DFT results

Calculations on GaAl2N3 (space group Imm2, orthorhombic) (+1% biaxial strain in the (001) plane) with DFT (r2SCAN) yield a longest distance from N to its first shell of neighbours of 1.967 Å and a strain normal to the (001) plane of -1.078 %.

Calculations on PNO (space group Cc, monoclinic) (+2% biaxial strain in the (001) plane) with hybrid DFT (HSE06) yield a longest distance from N to its first shell of neighbours of 1.551 Å and a strain normal to the (001) plane of -1.073 %.

Calculations on Al2NP (space group Pmc21, orthorhombic) (-1.5% uniaxial strain along [010]) with DFT (r2SCAN) yield a longest distance from N to its first shell of neighbours of 1.977 Å and a mean transverse strain of 0.400 %.